First-principles data

Within r2SCAN, interstitial H in Cu2O (Pn-3m) (charge +1, Cs symmetry, local vibrational mode: the 4th highest of 6 found about its light atoms, mostly of atoms other than the defect's H, in a phonon gap) (remark: its lab check passed, but had no case like this; the structure may be metastable in r2SCAN) is found to have an isotope shift of the harmonic wavenumber (D in place of the defect's H) of -14.8 cm-1, a harmonic H/D wavenumber ratio (D in place of the defect's H) of 1.032 and an isotope shift of the harmonic wavenumber (¹⁸O in place of ¹⁶O at an O 0.98 Å from the defect's H) of -18.6 cm-1.
The Sc_Si-Be_Si complex in 4H-SiC (4H polytype, charge -1, C1 symmetry, local vibrational mode: the only one, mostly of atoms other than the defect's Be, in a phonon gap) was studied in r2SCAN (remark: its lab check passed, but had no case like this; the structure may be metastable in r2SCAN; the structure changed as it relaxed), where its isotope shift of the harmonic wavenumber (¹³C in place of ¹²C at a C 1.82 Å from the defect's Be) equals -11.8 cm-1.
The Si_Ga-As_Ga complex in cubic GaAs (charge +1, Cs symmetry, local vibrational mode: the 2nd highest of 3) was studied in r2SCAN (remark: the cell may be too small), where its isotope shift of the harmonic wavenumber (³⁰Si in place of ²⁸Si at the defect's Si) equals -10.2 cm-1.
B on Al's site next to Ca on Al's site in wurtzite AlN (P63mc) (charge -1, Cs symmetry, local vibrational mode: the 2nd highest of 3) was studied in r2SCAN (remark: may lie within the host's longitudinal optical band), where its isotope shift of the harmonic wavenumber (¹⁰B in place of ¹¹B at the defect's B) equals 18.5 cm-1.
Within r2SCAN, the N_O-Mg_Ga complex in monoclinic Ga2O3 (charge +3, at a 6-fold site of Ga and a 3-fold site of O, C1 symmetry, local vibrational mode: the highest of 2) (remark: its lab check passed, but had no case like this) is found to have an isotope shift of the harmonic wavenumber (¹⁵N in place of ¹⁴N at the defect's N) of -21.3 cm-1.
Interstitial O next to interstitial O in HfO2 (Pca21) (charge +2, at a 3-fold site of O, C1 symmetry, local vibrational mode: the highest of 3, mainly a stretch of O-O) was studied in r2SCAN (remark: its lab check passed, but had no case like this), where its isotope shift of the harmonic wavenumber (¹⁸O in place of ¹⁶O at a nearby O and the O with the shortest nearest-neighbour distance of the defect's 3) equals -29.7 cm-1 and its isotope shift of the harmonic wavenumber (¹⁸O in place of ¹⁶O at an O 1.46 Å from the defect's O) equals -22.9 cm-1.
The C_Ge-Bi_Ge complex in diamond-cubic Ge (at the measured lattice, charge 0, C3v symmetry, local vibrational mode: the highest of 2, 2-fold degenerate) was studied in r2SCAN (remark: the cell may be too small), where its isotope shift of the harmonic wavenumber (¹³C in place of ¹²C at the defect's C) equals -20.2 cm-1.
Within r2SCAN, the H_i-Al_La complex in hexagonal La2O3 (P-3m1, #164) (charge -1, Cs symmetry, local vibrational mode: the highest of 7) is found to have an isotope shift of the harmonic wavenumber (D in place of the defect's H) of -294.8 cm-1 and a harmonic H/D wavenumber ratio (D in place of the defect's H) of 1.386.
The C_i-As_C complex in diamond (C) (charge -1, Cs symmetry, local vibrational mode: the 3rd highest of 5 found about its light atoms, mostly of atoms other than the defect's C) was studied in r2SCAN (remark: the defect has a further local mode, which wasn't calculated), where its isotope shift of the harmonic wavenumber (¹³C in place of ¹²C at a C 1.33 Å from the defect's C) equals -11.7 cm-1.
Within r2SCAN, N on O's site next to Sr on Hf's site in HfZrO4 (Pc) (polar orthorhombic phase, Hf and Zr in alternate (001) planes, charge +2, at a 3-fold site of O, C1 symmetry, local vibrational mode: the highest of 2) (remark: its lab check passed, but had no case like this) is found to have an isotope shift of the harmonic wavenumber (¹⁵N in place of ¹⁴N at the defect's N) of -22.3 cm-1.
C on As's site next to interstitial H in zinc-blende AlAs (F-43m) (charge 0, C3v symmetry, local vibrational mode: the 2nd highest of 9, 2-fold degenerate) was studied in r2SCAN, where its isotope shift of the harmonic wavenumber (D in place of the defect's H) equals -32.3 cm-1, its harmonic H/D wavenumber ratio (D in place of the defect's H) equals 1.049 and its isotope shift of the harmonic wavenumber (¹³C in place of ¹²C at the defect's C) equals -15.1 cm-1.
The Si_Ga-N_P complex in zinc-blende GaP (F-43m, #216) (charge 0, C3v symmetry, local vibrational mode: the highest of 2, shared by the defect's N and Si) was studied in r2SCAN, where its isotope shift of the harmonic wavenumber (³⁰Si in place of ²⁸Si at the defect's Si) equals -6.1 cm-1 and its isotope shift of the harmonic wavenumber (¹⁵N in place of ¹⁴N at the defect's N) equals -12.1 cm-1.
The Si_Zr-Mg_Zr complex in monoclinic ZrO2 (charge -2, C1 symmetry, local vibrational mode: the highest of 3) was studied in r2SCAN (remark: its lab check passed, but had no case like this; the structure may be metastable in r2SCAN), where its isotope shift of the harmonic wavenumber (³⁰Si in place of ²⁸Si at the defect's Si) equals -10.6 cm-1 and its isotope shift of the harmonic wavenumber (¹⁸O in place of ¹⁶O at an O 1.64 Å from the defect's Si) equals -17.9 cm-1.